1. BaSr5S2Te2Se2 (No. 6): HSE06 hybrid DFT (remark: doubtful: it includes the strain energy of another functional's geometry) ΔE_mix vs. P2/m Ba3STeSe and P2/m Sr3STeSe 9.416 meV/atom